Computed values

r2SCAN+rVV10 predicts that antimony cluster (n = 5) on a bare InP(110) substrate (lowest in energy among the flat-lying isomers) (remark: the flat form isn't level) has a shortest Sb-Sb distance within the cluster of 2.82 Å, a shortest distance to a surface P atom of 2.52 Å, a net Bader charge on the cluster of 0.24 e, a net Hirshfeld spin moment on the cluster of 0.8 μB and an adhesion energy against the free cluster frozen in this shape (positive if bound) of 6.17 eV.

r2SCAN+rVV10 gives a supported Sb_6 cluster on hydroxylated α-Al₂O₃(0001) at a bridging-OH density of 15.3 nm⁻² (most stable 3D or vertical isomer) a shortest Sb-Sb distance within the cluster of 2.86 Å, a shortest distance to a surface H atom of 2.82 Å, a net Bader charge on the cluster of 0.08 e, a net Hirshfeld spin moment on the cluster of 0.0 μB and an adhesion energy against the free cluster frozen in this shape (positive if bound) of 0.90 eV.

r2SCAN+rVV10 gives Sb_3 cluster adsorbed on Pt(111) (most stable 3D or vertical isomer) (remark: the program warned about an electronic state) a shortest Sb-Sb distance within the cluster of 2.77 Å, a shortest distance to a surface Pt atom of 2.57 Å, a net Bader charge on the cluster of 1.21 e, a net Hirshfeld spin moment on the cluster of 0.0 μB and an adhesion energy against the free cluster frozen in this shape (positive if bound) of 7.04 eV.